ordered Cd$_{0.5}$Zn$_{0.5}$O [R3m], neutral Zn-on-Cd antisite defect (site 2 of 2), supercell size: 32 atoms, reference: pure elements
functional: DFT-PBEsol
formation energy: -0.96 eV

HfZr2C3 [I4/mmm]
functional: DFT (r2SCAN)
formation energy: -1.09 eV per atom

Ga$_{7}$As$_{3}$Sb$_{4}$ [Cm], substitutional Pb on the Ga site (site 5 of 7), 1-in-21 replacement
functional: r²SCAN+SOC
remark: doubtful: it includes the strain energy of another functional's geometry
substitution energy: 1.65 eV

Zn$_{3}$Al$_{2}$Sn$_{3}$N$_{8}$ [Pm], neutral interstitial Zn, supercell size: 32 atoms, reference: pure elements
functional: DFT (r2SCAN)
formation energy: 0.86 eV

Ba2CuO3 [Immm]
functional: DFT-PBEsol
formation energy: -2.05 eV per atom

WMoNbC3 [Pm]
functional: SevenNet-l3i5 (machine-learned potential)
volume: 10.7 Å³ per atom

AuAgF$_{6}$ [P312], substitutional Cd on the Ag site, 1-in-6 replacement
functional: MACE-MPA-0 (machine-learned potential)
substitution energy: -2.81 eV

Ti$_{7}$C$_{3}$N$_{4}$ [R-3m], substitutional Zr on the Ti site (site 2 of 4), Zr doping level: 4.76%
functional: DFT-PBEsol
density of states within about 0.4 eV of the Fermi level: 0.323 states/eV per atom

Y3GeC [Cmcm]
functional: hybrid DFT (HSE06)
density of states within about 0.4 eV of the Fermi level: 0.541 states/eV per atom

LiAlSiGeO$_{6}$ [P2]
functional: DFT-PBEsol
mean electronic relative permittivity: 2.491
long-wavelength refractive index (mean over directions): 1.578

Ru2PtAl3 [P4/mmm]
functional: DFT (r2SCAN)
formation energy: -0.90 eV per atom

(100)-oriented ordered Hf$_{0.5}$Zr$_{0.5}$N surface [Pmmn], film 14.1 angstroms in thickness
functional: hybrid DFT (HSE06)
work function: 3.85 eV

NaCu3ZrTeSeS2 [Cm]
functional: DFT-PBEsol
transverse speed of sound in a polycrystal: 2.140 km/s
elastic Debye temperature: 255.2 K

(11-20)-oriented NiAgF$_{2}$ surface [R-3m], film 5.8 angstroms in thickness
functional: AM05
net magnetic moment: 0.45 μB per atom

EuCoO3 [Pnma], (100) surface, 10.6 Å film
functional: hybrid DFT (HSE06)
remark: doubtful: it includes the strain energy of another functional's geometry
surface energy: 1.21 J/m²

ordered InTe$_{0.5}$S$_{0.5}$, substitutional Se on the S site in a sheet, 1-in-9 replacement
functional: DFT-PBEsol
remark: doubtful
ionization potential: 5.63 eV